Computed values

HISS run on ZrGe5Ta2C2 (I4/mmm) (remark: doubtful: the cell and its end members may not have kept one structure) finished: energy of mixing from Zr3TaC and Ge3TaC in the Pm-3m structure = -175.7 meV/atom